According to r2SCAN meta-GGA, F impurity at the Σ17 (410)/[001] symmetric tilt boundary of fcc Cu (substituting for Cu, 3.79 solute atoms per nm²) (remark: the solute changed the boundary's structure) has a shortest F-Cu distance of 2.12 Å, a Bader charge of the F solute of -0.77 e and an expansion normal to the boundary, relative to the clean one of -0.07 Å.